First-principles data

Formula & Symmetry & Theory & E_above_hull [meV atom⁻¹] & Density ρ [g/cm^3] \\
\hline
KFeF$_4$ & Pnma & r2SCAN+U & 0.0 & 3.14 \\